At the r2SCAN meta-GGA level, Cu substituting for Al at the coincidence interface of IrAl(110) with O-terminated α-quartz SiO2(0001) (substituting on the most compressed Al site, one solute atom per 1.27 nm², matched at 10:6 surface cells, rotated by 0°, SiO2 strained by 1.4% and -0.6%) (remark: not checked against measurements; an idealized interface, with no sites tried inside the SiO2; the partner has distorted; the host has moments that may be an artifact) shows a segregation energy from a substitutional site in bulk IrAl (negative if bound) of 2.82 eV.